Computed values

Q: What does LDA give for Mn₃Pd₂ in P4/mmm (remark: not the ground state; doubtful: it includes the strain energy of another functional's geometry)?
A: The formation energy is 0.2 eV per atom.

Q: What does r²SCAN give for In₃PAsSb in Cm?
A: The formation energy is -0.3 eV per atom.